Computed values

* barium bismuth mercury oxide Ba4Bi3HgO12 in P4/m, #83: r2SCAN+rVV10 net magnetic moment μ 0.00 Bohr magnetons per atom
* Cs2TiO3 in Cmce: hybrid DFT (HSE06) computed energy band gap 5.60 eV
* intermetallic Ta5Nb4Ni28 in C2/m, #12: r2SCAN, harmonic lowest optical phonon frequency ω_opt(Γ) in r2SCAN (< 0 if imaginary) 31 cm⁻¹, r2SCAN frequency of the highest-lying Γ phonon before the LO-TO correction 259 cm⁻¹, min. cell-doubling phonon freq. (r2SCAN, imaginary as negative) 15 cm⁻¹, max. imag. phonon freq. (r2SCAN, listed as negative, 0 if none) 0 cm⁻¹, highest lattice vibrational frequency from the r2SCAN meta-GGA 266 cm⁻¹, mean phonon wavenumber at the r²SCAN level 189 cm⁻¹
* Co5Ge3 in P-62m: DFT (r2SCAN) mass per unit volume 8.58 g cm⁻³, atomization energy per atom 4.39 eV/atom, Fermi-level density of states 0.64 per eV per atom